Within MACE-MPA-0 (machine-learned potential), Bi2LuLa5O6 (space group Cm) is found to have an E_f of -2.9 eV/atom.